H-terminated Si(100)-(2×1) (one H per dimer atom), surface Si atom (bonded to 3 Si, and to N of the adsorbate; level with the adsorbate-free surface's top heavy atom) beside the adsorbed product of the step Si-H* + HfCp(NMe2)3 → Si-NMe2* + HfH(C5H5)(NMe2)2, surface coverage 0.85 nm⁻² by r2SCAN ΔSCF on r2SCAN+rVV10 geometries (remark: the product may have lower forms) => Si 2p3/2 core-level binding energy (CLBE, from the surface's pre-adsorption vacuum level, aligned to one measured peak) 104.39 eV, Si 2p3/2 chemical shift referenced to the substrate's own Si 2p3/2 line 0.54 eV, initial-state term of ΔE<sub>B</sub>(Si 2p3/2) relative to the substrate line 0.24 eV, Si 2p3/2 final-state shift vs. the substrate line 0.30 eV
uncovered (111) face of CoSi<sub>2</sub> with a terminal silicon–cobalt–silicon trilayer, surface Si atom (bonded to 3 Co and Si, and to N of the adsorbate; 0.1 Å above the adsorbate-free surface's top heavy atom) beside intact adsorbed Zr(NEtMe)4, surface coverage 0.91 nm⁻² by RPBE ΔSCF on r2SCAN+rVV10 geometries (remark: its lab check passed, but had no case like this) => Si 2p3/2 BE (vs. E<sub>F</sub>, one-point calibration to experiment) 99.47 eV, Si 2p3/2 chemical shift referenced to the substrate's own Si 2p3/2 line -0.03 eV
dried amorphous SiO2, with strained, exposed Si and 1.4 free OH per nm², Si atom (bonded to 2 N and 2 C) of intact adsorbed SiMe2(NMe2)2, coverage 0.69 per nm² by PBEsol ΔSCF on r2SCAN+rVV10 geometries (remark: its lab check passed, but had no case like this; one small patch, and a learned potential made the glass; the surface is metastable, as it has a lower form) => Si 2p3/2 core-level binding energy (CLBE, from the surface's pre-adsorption vacuum level, aligned to one measured peak) 107.33 eV, Si 2p3/2 chemical shift referenced to the substrate's own Si 2p3/2 line -1.24 eV
amorphous Si3N4 with 4.3 NH2 and 4.3 NH per nm², Si atom (bonded to 3 Cl and Si) of intact adsorbed Si2Cl6, coverage 0.86 per nm² by HSE06 ΔSCF on r2SCAN+rVV10 geometries (remark: its lab check passed, but had no case like this; one small patch, and a learned potential made the glass; the surface is metastable, as it has a lower form) => Si 2p3/2 core-level binding energy (CLBE, from the surface's pre-adsorption vacuum level, aligned to one measured peak) 106.77 eV, Si 2p3/2 chemical shift referenced to the substrate's own Si 2p3/2 line 1.50 eV
NiSi(010) (clean surface, Pnma indexing, b = shortest axis), surface Si atom (bonded to 4 Ni and Si, and to Cl of the adsorbate; 0.1 Å above the adsorbate-free surface's top heavy atom) beside reacted PCl3 (split into Cl2P (on Ni and Si) and Cl (on Si)), surface coverage 0.89 nm⁻² by RPBE ΔSCF on r2SCAN+rVV10 geometries (remark: its lab check passed, but had no case like this; the thin slab distorts; the surface is metastable, as it has a lower form; other products may be lower) => Si 2p3/2 BE (vs. E<sub>F</sub>, one-point calibration to experiment) 99.92 eV, Si 2p3/2 chemical shift referenced to the substrate's own Si 2p3/2 line 0.25 eV